Calculated properties

r2SCAN+rVV10 run on vacuum-separated ZrO2 (101) slab containing 6 cation planes and constructed from the tetragonal structure (space group P42/nmc), indexed on a 3.6 × 3.6 × 5.2 Å cell, 1×2 cell, bare, 1 Si for Zr per 91 Å² cell, dopants in the middle layers (remark: not checked against measurements) finished: E_sol (α-cristobalite in, m-ZrO2 out) = 0.836 eV per Si, absolute change in vacuum-level offset upon doping = 0.02 eV
r2SCAN+rVV10 run on polar o-phase (Pca21) Hf0.5Zr0.5O2 (010) film with 6 layers of metal ions and vacuum on both sides, polar axis c, Hf and Zr in alternate planes, 2×1 cell, bare, doped with 1 Si for Hf per 53 Å² cell, dopants in the middle layers (remark: not checked against measurements) finished: E_sol (α-cristobalite in, m-HfO2 out) = 0.780 eV per Si, absolute change in vacuum-level offset upon doping = 0.18 eV